Computed values

1. CdSe (F-43m), cleavage on the (100) plane, cut between atomic planes 1.53 Å apart, with Se outermost on one side and Cd on the other: PBEsol on rescaled r2SCAN geometries (remark: not checked against measurements; may be of another magnetic state; may depend on the slab's thickness) relaxed cleavage energy (sum over both faces, 1×1 cell) 2.65 J/m^2, rigid decohesion energy (sum over both surfaces, no relaxation) 2.91 J/m^2
2. zinc-blende gallium monoarsenide (F4̄3m, no. 216), Feᵢ, in its lowest form at each charge: DD-r2SCAN E(2+/+) - E_VBM 0.14 eV, pressure coefficient of the energy separation from the VBM up to the (+2/+1) level -46 meV/GPa, d[EC − ε(+2/+1)]/dP 159 meV/GPa
3. fluorinated monoclinic HfO₂(1̄11) with a surface F density of 18.3 × 10¹⁴ cm⁻², S atom (bonded to H and C, and to Hf of the surface) of intact adsorbed MeSH, coverage 0.76 per nm²: r2SCAN on r2SCAN+rVV10 geometries (remark: the surface is metastable, as it has a lower form; a bond of the surface opens) ground-state Bader charge of S -0.02 e, final-state partial charge on S from Bader analysis, including the charge of the core hole -0.03 e, Bader electrons gained by the adsorbate upon core-hole creation (overestimates the charge transfer) 0.17
4. O vacancy near the interface of SiO₂ on a Si₀.₇₅Ge₀.₂₅(001) layer strained to the Si lattice, 4.2 Å into the amorphous SiO2 from interface 1, at a site bonded to 2 Si: HISS (remark: one site in one model; shallow levels aren't counted) thermodynamically stable charge state for all Fermi levels in the Si₀.₇₅Ge₀.₂₅ gap 0.00 e
5. amorphous oxide with a metal composition of In:Ga:Zn = 1:4:1, In atom (bonded to 5 O at 2.04 to 2.51 Å), defect-free, quenched sample 3: DFT-r2SCAN (remark: such values missed their lab check, which had only other elements; a learned potential made the glass) ¹¹⁵In quadrupole coupling C_Q (eQV_zz/h) -295 MHz, asymmetry ηQ of the quadrupole coupling tensor 0.47
6. baddeleyite (zirconium(IV) oxide), Ni_Zr, charge -2, spin 1, about C1 symmetry, nucleus: O with 2 Zr at 1.97 to 2.09 Å and 1 Ni at 1.98 Å, 1.98 Å from the atom with the most spin: DFT-HSE06 atomic p spin population ρp (PAW sphere) 0.037 electrons
7. HCl adsorbed on Si-terminated Mo3Si(110) precovered with 11.8 O per nm², 1.35 nm² cell: rev-vdW-DF2 (remark: the surface itself rearranges; an adsorbed state may be short-lived; the layer has a lower arrangement that the search missed) net charge of the adsorbed species by Bader analysis 0.06 e, adsorbate-induced work function change -0.05 eV, highest-frequency harmonic mode of the adsorbate 2127 cm-1
8. zinc-blende boron nitride, nearest-neighbor C_N–V_B pair, charge -1, nearly C3v symmetry, atom: the defect's C, with 3 B as neighbours: DFT-r2SCAN single-atom spring constant k_max along the stiffest direction with all other atoms clamped 43.7 eV/Å², middle eigenvalue of the on-site force-constant matrix with all other atoms held fixed 41.3 eV/Å², on-site force constant along the softest direction (all other atoms fixed) 15.0 eV/Å²
9. lone Pt adatom at a square-microfaceted A step on Zr(0001): transition-state theory on r2SCAN+rVV10 with PBEsol's prefactor (remark: this method missed its lab check on barriers; the slab's magnetism may be an artefact) step-edge diffusion hop rate per path along the lower side of the step at 25 °C 120 s⁻¹, step-edge diffusion hop rate per path along the lower side of the step at 100 °C 14000 s⁻¹, step-edge diffusion hop rate per path along the lower side of the step at 250 °C 3.2e+06 s⁻¹, step-edge diffusion hop rate per path along the lower side of the step at 400 °C 6.5e+07 s⁻¹
10. amorphous Ga-Zn oxide (Ga:Zn = 2:1), Ga atom (neighbours O at 1.84, 1.87 and 1.87 Å; H at 1.56 Å; nearest metal Zn at 3.08 Å; 1.56 Å from the defect) at an O vacancy holding one H (charge +1; as H on metal; the missing O was bonded to 2 Ga and 1 Zn; nearest metals Ga at 1.8 Å, Zn at 2.1 Å, Ga at 2.7 Å, Ga at 3.6 Å and Ga at 3.6 Å): HSE06 ΔSCF on r2SCAN geometries (remark: not checked against measurements; a learned potential made the glass; without the cell's charged background, about 0.2 eV higher per unit of positive charge) EB(Ga 2p) − ⟨EB(Ga 2p, defect-free film)⟩ -0.21 eV
11. amorphous oxide with a metal composition of In:Ga:Zn = 3:1:1, O atom (bonded to 1 In and 2 Ga at 1.88 to 2.15 Å), defect-free, quenched sample 6: DFT-r2SCAN (remark: such values missed their lab check; a learned potential made the glass; the sign means little, as η is near 1) ¹⁷O quadrupolar coupling constant C_Q 4.73 MHz, asymmetry ηQ of the quadrupole coupling tensor 0.98
12. Sb diffusion in bulk hcp Ru: DFT-PBEsol (remark: the same calculation in r2SCAN missed its lab check) relative stability of substitutional Sb (energy above the lowest-energy Sb state there) 0.00 eV, energy of the Sb–vacancy pair on the Ru lattice sites above the Sb ground-state configuration there 2.36 eV
13. oxygen vacancy near the interface of (0001)-oriented GaN with Al₂O₃, 1.1 Å into the amorphous Al2O3 from interface 1, the Ga face, (0001), of GaN against Al2O3, total charge +2, reaction: H in the O vacancy + H on a nearby anion → the vacancy + H2: DFT-HSE06 (remark: one path at one site in one model; not checked against measurements) activation energy of the forward reaction 0.64 eV, reverse energy barrier 0.38 eV, total-energy change from initial to final state 0.27 eV
14. a-SiO₂ terminated by OH at an areal density of 4.1 nm⁻², band of the C-C stretch of CH3 bonded to C (mixed with the N-C stretch of CH2 bonded to C and N; the lower in wavenumber of 2 such; one mode per cell) at the reacting site before the step (O)2Hf(NEtMe)2* + H2O → (O)2Hf(NEtMe)(OH)* + HNEtMe (earlier: Hf(NEtMe)4 binds at O-H and loses NEtMe as HNEtMe, then the grafted group loses NEtMe as HNEtMe to another O-H), 1.5 nm² cell: DFT-PBEsol (remark: not checked against measurements; one small patch, and a learned potential made the glass; rough, from few k-points) IR band intensity per simulation cell (sum over both field directions parallel to the surface) 57 km/mol
15. intermediate in the gas-phase protonolysis reaction IrCl₃ + N₂H₄ → Ir(NH₂NH)Cl₂ + HCl, triplet, whose only reacting bonds are the old H-N and the new Ir-N: ωB97M-V//ωB97X-D3(BJ) (remark: not checked against measurements; strong spin-orbit coupling is left out) H_rel (298 K, separated reactants as zero) -63.5 kJ mol⁻¹
16. GeO₂ in the amorphous state, one triplet O2 molecule, at one cell's bottleneck, in a ring of 7 Ge and 7 O atoms, centred 2.24 Å from the nearest atom of the undisturbed glass, closest contact O to O 2.53 Å: transition-state theory on r2SCAN+rVV10 (remark: not checked against measurements; a learned potential made the glass; the search can miss sites where the gas takes an electron or reacts; uncertain by an order of magnitude or more; a real film may be far more permeable) common logarithm of that cell's permeation coefficient in mol/(m s Pa) for a dilute gas at 25 °C -22.6, common logarithm of that cell's permeation coefficient in mol/(m s Pa) for a dilute gas at 200 °C -19.8, common logarithm of that cell's permeation coefficient in mol/(m s Pa) for a dilute gas at 400 °C -18.3
17. thermal Ir ALD (precursor: Ir(COD)Cp, reactant: O₃, substrate: Ir(211)), doses: 10 Pa for 2 s then 100 Pa for 10 s, with 5 s purges, cod: 1,5-cyclooctadiene: a mean-field microkinetic model on optB88-vdW//rev-vdW-DF2 (worse than guessing on published processes) (remark: this model missed its lab check; every site acts as a step edge in the model; the precursor already loosens a ligand as it lands; the model has no sink for the precursor's carbon, so any that stays limits growth; crowding rests on a rough rule; saturation is unsure, as dense layers rebuild the surface; etching; that may be false, as this functional puts deposition too far uphill; the outcome rests on a by-product's vapour pressure, which is very unsure; etching may be this functional's error) net growth per cycle (GPC) of Ir at 400 °C -0.30 atoms/nm²
18. amorphous ternary oxide containing indium and gallium in a mole ratio of 1 to 5, Ga atom (bonded to 4 O; 3.44 Å from the defect) (the lower in shift of 2 such) at an O vacancy with one H 2.2 Å away (charge -1; as H on metal; the missing O was bonded to 3 Ga; the metals nearest to the vacant site are Ga at 1.5 Å, Ga at 1.6 Å, Ga at 2.2 Å, In at 3.2 Å and Ga at 3.4 Å): DFT-r2SCAN (remark: not checked against measurements; a learned potential made the glass; metals trap two of the electrons, and in HSE06 such forms are almost never as stable as charge +1; without the cell's charged background, about 0.2 eV higher per unit of positive charge; with the core hole its sign may differ) Ga 1s XPS binding energy shift (initial-state approximation) referenced to the mean of all Ga sites in the defect-free film -0.05 eV, initial-state chemical shift of the Ga 1s XPS binding energy from the same atom's defect-free value -0.18 eV
19. cubic ordered Ga₀.₂₅Al₀.₇₅P (P4̄3m, no. 215), Ge_Al, an ordered alloy: DD-RSH-CAM + a hydrogenic model with r2SCAN's band mass (remark: this method missed its lab check) E(+/0) - E_VBM 2.31 eV, E_CBM - E(+/0) 0.15 eV
20. reconstructed OH-terminated amorphous InGaZnO₄ surface after OH-to-Br exchange at 3.4 nm⁻², recoil ejection of Zn from the surface, kick along the outward normal to the Zn atom, which has 3 Zn-O and 1 Zn-Br bonds to the surface and lies 1.80 Å below the highest atom, 1.16 nm² cell at 0 K: r2SCAN molecular dynamics (remark: not checked against measurements; a learned potential made the glass) outward kinetic energy of escaped zinc (estimated, 13.34 eV recoil) 0.04 eV
21. amorphous oxide with a metal composition of In:Ga:Zn = 2:3:1, H atom (neighbours In at 1.90 Å (which has 5 O), In at 1.97 Å (6 O); nearest O at 2.48 and 2.53 Å) at interstitial H (charge -1; as H on metal; nearest metals In at 1.9 Å, In at 2.0 Å, Ga at 3.0 Å, Ga at 3.2 Å and In at 3.4 Å): HSE06 on r2SCAN geometries (remark: such values missed their lab check, which had only other elements; a learned potential made the glass; the structure isn't a minimum in HSE06; usually not the lowest form at this charge) ²H quadrupole coupling C_Q (eQV_zz/h) 0.041 MHz, asymmetry ηQ of the quadrupole coupling tensor 0.66
22. bare (111)-oriented silver surface, ordered monolayer of the phosphonic acid C2H7O3P (R-PO(OH)2 → RPO3H* + ½ H2, R = ethyl): BEEF-vdW on rev-vdW-DF2 geometries (remark: not checked against measurements; a small difference, which magnifies errors) ΔE_rxn per additional molecule for a coverage change from 3.47 to 3.97 nm⁻² (exothermic if negative) -1.3 eV, ΔE_rxn per additional molecule for a coverage change from 3.97 to 4.63 nm⁻² (exothermic if negative) 0.4 eV
23. beta-gallium sesquioxide, nearest-neighbor Hf_Ga–V_Ga pair, on the Ga site with 4 O neighbours at a mean 1.84 Å and the Ga site with 4 O neighbours at a mean 1.84 Å, net spin 2 μB at charge 0 and 1 μB at charge -1: HISS (remark: it has rearranged away from the named sites; one charge is never the lowest (negative U); this method missed its lab check) E(0/-) - E_VBM 2.58 eV, E_CBM - E(0/-) 2.81 eV
24. inward diffusion of C at the TiN(100) surface, 1.4 C atoms/nm², from its most stable site on the surface to that up to 2.15 Å deep: BEEF-vdW on rescaled rev-vdW-DF2 geometries (remark: not checked against measurements; run without spin, though it may be magnetic) ZPE-uncorrected overall barrier 0.08 eV
25. gas-phase dissociative electron attachment e⁻ + TaCl4(Me-amd) → TaCl3(Me-amd) + Cl⁻, Me-amd: N,N'-dimethylacetamidinato: ωB97M-V//ωB97X-D3(BJ) (remark: not checked against measurements) 0 K thermochemical threshold energy 0.20 eV
26. intermediate of the gas-phase ligand exchange Ni(Me-amd)2 + AlH3 → NiH(Me-amd) + AlH2(Me-amd), singlet, with both the old and the new bonds; Me-amd: N,N'-dimethylacetamidinate: ωB97X-D3(BJ) (remark: spin-contaminated) aluminum–nitrogen distance for the bond that the reaction forms 1.89 Å, Mayer bond order of the Al–N bond formed in the reaction 0.76
27. H₂O₂* on CO-precovered Rh(111), 9.9 CO nm⁻², 1.01 nm² cell: optB88-vdW//rev-vdW-DF2 (remark: the same calculation in rev-vdW-DF2 missed its lab check on clean surfaces) adsorption energy, with more negative values meaning stronger binding -0.76 eV
28. amorphous In-Zn oxide (In:Zn = 2:1), O atom (neighbours In at 2.08 Å (which has 6 O), In at 2.08 Å (6 O), In at 2.15 Å (6 O); 3.44 Å from the defect) at an O vacancy holding one H (charge +1; as H on metal; the missing O was bonded to 3 In; nearest metals In at 2.0 Å, In at 2.3 Å, In at 3.4 Å, In at 3.6 Å and In at 3.8 Å): r2SCAN ΔSCF (remark: not checked against measurements; a learned potential made the glass; without the cell's charged background, about 0.2 eV higher per unit of positive charge) EB(O 1s) − ⟨EB(O 1s, defect-free film)⟩ -0.46 eV
29. otherwise H-passivated (111) surface of Si, band of the Si-H stretch of SiH bonded to three Si (one mode per cell) at the reacting site after the step Si2H6(g) → Si2H5* + H* (at two neighbouring top atoms (bare Si and bare Si)), 1.2 nm² cell: r2SCAN+rVV10 (remark: the product may have lower forms) wave number (harmonic) 2141 cm-1, ν_anh (Morse estimate) 2062 cm-1, ω_harm (D in place of H) 1540 cm-1
30. cobalt interstitial in amorphous Y₂O₃, charge +2, Fermi level at mid-gap, mean over cells' lowest sites: PBEsol on r2SCAN geometries (remark: not checked against measurements; a learned potential made the glass; the glass settled further in some cells) formation energy in the Co-rich limit (bulk Co reference) 1.54 eV, solution energy referenced to the isolated Co atom -4.28 eV
31. transition state for the gas-phase protolysis reaction Sn(CH₃)₂Cl₂ + HCl → Sn(CH₃)Cl₃ + CH₄, singlet path: ωB97X-D3(BJ) distance between the Sn and C atoms of the bond being broken 2.29 Å, Mayer bond order (MBO) of the Sn–C bond being broken 0.68, distance between the H and Cl atoms of the bond being broken 1.63 Å, Mayer bond order (MBO) of the H–Cl bond being broken 0.42, forming Sn–Cl bond length 2.75 Å, forming-bond Sn-Cl Mayer BO 0.44
32. bare GaN(101̄0) surface, neutral Sb atom on N's site, 1.32 nm² cell: r2SCAN+rVV10 (remark: includes a rearrangement of the surface) average Sb–host bond length for Sb in the second atomic layer 2.60 Å, mean Sb–host bond distance with Sb in the 3rd atomic layer 2.56 Å